First-principles data

Q: What does r2SCAN give for a Zn atom (bonded to 4 O at 1.89 to 2.05 Å) (the higher in coupling of 2 such) in low-density a-InGaZnO4 (ρ = 4.75 g/cm³) (non-defective cell, melt-quench realization 5) (remark: such values missed their lab check; a learned potential made the glass)?
A: The ⁶⁷Zn quadrupole coupling constant (C_Q) is 23.5 MHz and the EFG tensor asymmetry is 0.89.